Computed values

r²SCAN gives tetragonal Co2GdB2C (I4/mmm, #139) a mean interband ε2 from 800 to 2500 nm of 32.